DFT results

Formula & Symmetry & Method & Result \\
\hline
double perovskite TaNdSr$_2$O$_6$ & - & the study of doping limits (r²SCAN, against HSE06's band edges) & n-type doping limit (E$_{CBM}$ − E$_F$) 0.88 eV; p-type doping limit above the VBM 1.75 eV \\
Zn$_4$CsP$_3$ & P4/mmm & the study of doping limits (r²SCAN, against HSE06's band edges) & n-type doping limit (E$_{CBM}$ − E$_F$) -0.227 eV; p-type doping limit above the VBM -0.31 eV \\
In$_2$S$_3$ & P6$_1$ & the study of doping limits (r²SCAN, against HSE06's band edges) & n-type doping limit (E$_{CBM}$ − E$_F$) -0.08 eV; p-type doping limit above the VBM 0.95 eV; min(n-type doping limit below CBM, p-type doping limit above VBM) -0.08 eV \\
Cu2CdSiTeSe3 & Cm & the study of doping limits (r²SCAN+rVV10, against HSE06's band edges) & n-type doping limit (E$_{CBM}$ − E$_F$) 0.68 eV; p-type doping limit above the VBM 0.02 eV \\
Bi3InS6 & P21/m & the study of doping limits (r²SCAN+rVV10, against HSE06's band edges) & n-type doping limit (E$_{CBM}$ − E$_F$) 0.34 eV \\
Sn$_2$ZnO$_5$ & Cmcm & the study of doping limits (r²SCAN, against HSE06's band edges) & n-type doping limit (E$_{CBM}$ − E$_F$) -0.81 eV; p-type doping limit above the VBM 1.46 eV \\
Ho$_2$TeSe$_2$ & Immm & the study of doping limits (r²SCAN+rVV10, against HSE06's band edges) & n-type doping limit (E$_{CBM}$ − E$_F$) -0.541 eV; p-type doping limit above the VBM 0.46 eV \\
SnGeO4 & Cmmm & the study of doping limits (r²SCAN, against HSE06's band edges) & n-type doping limit (E$_{CBM}$ − E$_F$) -1.84 eV; p-type doping limit above the VBM 0.90 eV; min(n-type doping limit below CBM, p-type doping limit above VBM) -1.84 eV \\
ordered Mg$_{0.75}$Cd$_{0.25}$O & Pmn2$_1$ & the study of doping limits (r²SCAN, against HSE06's band edges) & n-type doping limit (E$_{CBM}$ − E$_F$) -1.05 eV; p-type doping limit above the VBM 0.34 eV; min(n-type doping limit below CBM, p-type doping limit above VBM) -1.05 eV \\
SnCdAg$_2$Se$_3$S & Cm & the study of doping limits (r²SCAN+rVV10, against HSE06's band edges) & n-type doping limit (E$_{CBM}$ − E$_F$) 0.00 eV; p-type doping limit above the VBM 0.24 eV \\
Sr$_2$CaP$_2$O$_8$ & R$\bar{3}$m & the study of doping limits (r²SCAN, against HSE06's band edges) & n-type doping limit (E$_{CBM}$ − E$_F$) 2.71 eV; p-type doping limit above the VBM 1.33 eV \\
NbInBa$_2$O$_6$ & Fm$\bar{3}$m & the study of doping limits (r²SCAN, against HSE06's band edges) & n-type doping limit (E$_{CBM}$ − E$_F$) 1.208 eV; p-type doping limit above the VBM 1.09 eV \\
spinel Al$_2$CdO$_4$ & - & the study of doping limits (r²SCAN, against HSE06's band edges) & n-type doping limit (E$_{CBM}$ − E$_F$) 0.94 eV; p-type doping limit above the VBM 2.48 eV \\
LaP$_5$ & P2$_1$/m & the study of doping limits (r²SCAN, against HSE06's band edges) & n-type doping limit (E$_{CBM}$ − E$_F$) -0.67 eV; p-type doping limit above the VBM -0.76 eV; min(n-type doping limit below CBM, p-type doping limit above VBM) -0.76 eV \\
Th$_2$K$_2$Se$_5$ & Cmcm & the study of doping limits (r²SCAN+rVV10, against HSE06's band edges) & n-type doping limit (E$_{CBM}$ − E$_F$) 0.01 eV \\
wurtz-stannite CdCu$_2$SiS$_4$ & - & the study of doping limits (r²SCAN, against HSE06's band edges) & n-type doping limit (E$_{CBM}$ − E$_F$) 0.96 eV; p-type doping limit above the VBM 0.13 eV \\